{"formula": "Ga2N4SnZn", "sg": "#121", "case": "temperature: 300", "xc": "DFT-r2SCAN", "lattice thermal conductivity in its best direction at 300 K by the Boltzmann equation in r2SCAN [W/(m K)]": 76.67, "mean lattice thermal conductivity with one isotope of each element at 300 K by the Boltzmann equation in r2SCAN [W/(m K)]": 88.32, "share of the heat-carrying phonons' scattering that is by four-phonon collisions at 300 K by the Boltzmann equation in r2SCAN [%]": 4.5, "free path beyond which half of the heat is carried at 300 K by the Boltzmann equation in r2SCAN [nm]": 270.6, "lattice thermal conductivity along a at 300 K by the Boltzmann equation in r2SCAN [W/(m K)]": 76.67, "lattice thermal conductivity along b at 300 K by the Boltzmann equation in r2SCAN [W/(m K)]": 76.67}
{"formula": "As4CdZn", "sg": "#22", "case": "temperature: 600, bands: hse06, carriers: electrons, doping: 19", "xc": "strained cells' levels (r²SCAN, without spin-orbit coupling)", "electrons' deformation potential [eV]": 3.9}
{"formula": "CrO4Ta", "sg": "#65", "xc": "r²SCAN+U", "highest zone-centre line's slope with pressure [cm⁻¹ per GPa]": 4.71, "highest zone-centre line's Grüneisen parameter": 1.32, "highest Raman-active line's slope with pressure [cm⁻¹ per GPa]": 4.71, "least Grüneisen parameter of a zone-centre line above 50 cm⁻¹": -4.78, "bulk modulus under hydrostatic pressure [GPa]": 232, "highest vibration at Γ, without the longitudinal shift [cm⁻¹]": 831}
{"formula": "GaGeN3Zn", "sg": "#8", "xc": "DFT-r2SCAN", "shear modulus [GPa]": 104, "Young's modulus [GPa]": 264}
{"formula": "Pd6ScZr", "sg": "#194", "xc": "DFT-r2SCAN", "phonon-limited resistivity at 300 K along the best direction in r2SCAN, with any correction for spin-orbit coupling [μΩ cm]": 5.55}
{"formula": "MgS4Sc2", "sg": "#227", "xc": "r²SCAN+rVV10", "net magnetic moment [μB/atom]": 0.0}
{"formula": "Ru2SbZr", "sg": "#139", "xc": "DFT-r2SCAN", "bulk modulus [GPa]": 204}
{"formula": "Nb2Ge", "sg": "I4/mcm", "xc": "DFT-r2SCAN", "logarithmic mean energy of the phonons that couple in r2SCAN [meV]": 16.5, "London penetration depth without defects in r2SCAN [nm]": 78, "coherence length without defects in r2SCAN [nm]": 49, "spread of the superconducting gap over the Fermi surface in r2SCAN [%]": 78, "product of λ and the phonons' mean square energy in r2SCAN [meV²]": 251}